formula  space group  system  theory  remark  result  experiment
CuS  P4_2/mmc, no. 131  +1.5% uniaxial strain parallel to [110]  DFT-r2SCAN  -  density of states within about 0.2 eV of the Fermi energy 0.387 states/eV per atom; average band velocity magnitude at E_F 6.284 10⁵ m/s; strain energy per atom 0.015 meV/atom; uniaxial stress σ (positive in tension) 0.023 GPa  -
CoAgCu  Imm2  at 1.5 GPa  DFT-PBEsol  doubtful: the average over energy may be far from the value at the Fermi level itself, and can even change the other way  density of states within about 0.2 eV of the Fermi energy 1.372 states/eV per atom  -
Ta4WC5  R-3m, no. 166  (0001) in-plane biaxial strain of -1.5%  DFT-r2SCAN  -  density of states within about 0.2 eV of the Fermi energy 0.314 states/eV per atom; strain energy per atom 9.938 meV/atom; half-trace of the in-plane stress tensor (compression negative) -9.710 GPa  -
Fe2AuGa  P4/mmm  -  vdW-DF-cx  -  density of states within about 0.2 eV of the Fermi energy 0.751 states/eV per atom; average band velocity magnitude at E_F 2.835 10⁵ m/s; spin polarization near the Fermi level -53.12 %; maximum local spin moment 2.398 μB  -
Ta2Al3  P4/m, no. 83  -  PW91  -  density of states within about 0.2 eV of the Fermi energy 0.446 states/eV per atom  -
fluorite-type LaH2  -  -  optB88-vdW  -  density of states within about 0.2 eV of the Fermi energy 0.296 states/eV per atom; average band velocity magnitude at E_F 5.442 10⁵ m/s; shear modulus (VRH average) 34.78 GPa; aggregate Young's modulus Y (VRH) 89.53 GPa; elastic stiffness constant C11 97.71 GPa; elastic stiffness constant C12 56.35 GPa  -
CuAlTe2  R3m, no. 160  -  RPBE  -  density of states within about 0.2 eV of the Fermi energy 0.085 states/eV per atom  -
Zn2Sb  P4/nmm, no. 129  lattice parameters set to Cu2Sb values  DFT (LDA)  -  density of states within about 0.2 eV of the Fermi energy 0.326 states/eV per atom  -
TaNb2CN2  Imm2, no. 44  +3% (001) biaxial strain, out-of-plane dimension fixed  DFT-PBEsol  -  density of states within about 0.2 eV of the Fermi energy 0.379 states/eV per atom; strain energy per atom 43.01 meV/atom; half-trace of the in-plane stress tensor (compression negative) 20.16 GPa  -
LaIrSi3  I4mm, no. 107  (110) in-plane biaxial strain of -2.25%  vdW-DF-cx  -  density of states within about 0.2 eV of the Fermi energy 0.326 states/eV per atom; strain energy per atom 13.91 meV/atom; half-trace of the in-plane stress tensor (compression negative) -5.590 GPa  -
gamma′-Fe4N  Pm-3m, no. 221  -  BLYP  -  density of states within about 0.2 eV of the Fermi energy 1.031 states/eV per atom; spin polarization near the Fermi level -61.64 %; maximum local spin moment 2.915 μB  ordered moment 3 μB (perovskite type, for Fe, Fe(e) site)
Ti2SSe3  P3m1  -  DFT-PBEsol  doubtful  density of states within about 0.2 eV of the Fermi energy 0.313 states/eV per atom  -
TiMoN2  R-3m, no. 166  -  DFT (LDA)  -  density of states within about 0.2 eV of the Fermi energy 0.537 states/eV per atom; average band velocity magnitude at E_F 5.515 10⁵ m/s  -
Hf2CoNi3Si4  C222, no. 21  -  r²SCAN+rVV10  -  density of states within about 0.2 eV of the Fermi energy 0.411 states/eV per atom; spin polarization near the Fermi level -0.91 %; maximum local spin moment 1.003 μB  -
Nb4AsP3  Pmm2, no. 25  (001) in-plane biaxial strain of +1%  SCAN  -  density of states within about 0.2 eV of the Fermi energy 0.127 states/eV per atom  -
CdMnSeTe  R-3m, no. 166  -  DFT (LDA)  -  density of states within about 0.2 eV of the Fermi energy 0.511 states/eV per atom; spin polarization near the Fermi level 2.31 %; maximum local spin moment 3.504 μB  -